Computed values

At the hybrid DFT (HSE06) level, a nitrogen antisite on the oxygen site in sinoite (Si2N2O) (minimum-energy configuration at every charge state) (remark: the supercell may bias an open shell's anisotropy; not checked against measurements) shows an ε(+1/0) − E_VBM at ΔV/V = -1.5% (hydrostatic) of 0.295 eV, an ε(+1/0) − E_VBM at ΔV/V = +1.5% (hydrostatic) of 0.272 eV, an ε(+1/0) − E_VBM at -2% biaxial (001) strain of 0.394 eV, an ε(+1/0) − E_VBM at +2% biaxial (001) strain of 0.255 eV, an ε(+1/0) − E_VBM under [100] uniaxial stress at -1% strain of 0.321 eV and an ε(+1/0) − E_VBM under [100] uniaxial stress at +1% strain of 0.237 eV. At the DFT-PBEsol level, polar orthorhombic (Pca21) HfO2 with Gd on 6.25% of the cation sites and compensating vacancies on 1.56% of the O sites ((001) film at +1% biaxial strain, one quasi-random Hf30Gd2O63 cell, single domain, axis 1 the long one and 3 along the polarization as counted from fluorite) (remark: not checked against measurements) shows a piezoelectric stress coefficient e33 of -1.60 C m⁻², a piezoelectric stress coefficient e31 of -1.91 C m⁻², a piezoelectric stress coefficient e32 of -1.48 C m⁻², a piezoelectric stress coefficient e15 of -0.36 C m⁻² and a piezoelectric stress coefficient e24 of 0.56 C m⁻². At the DD-PBE0 on HSE06 geometries level, Sb on Si's site next to a vacancy of Si in diamond cubic Si (Fd-3m) (charge 0, spin 1/2, about Cs symmetry, nucleus: Si with 3 Si at 2.36 to 2.50 Å, 3.67 Å from the atom with the most spin, mean of 2 alike) (remark: the ground state is unsure) shows a local spin population from Voronoi analysis of 0.021 electrons. According to ωB97M-V//ωB97X-D3(BJ), the gas-phase dissociative ionization e⁻ + Ni(CO)(CNMe) → Ni(CO)⁺ + CNMe + 2 e⁻ (CNMe: methyl isocyanide) (remark: not checked against measurements; unsure, as CCSD(T) disagrees) has a 0 K thermochemical threshold energy of 9.01 eV.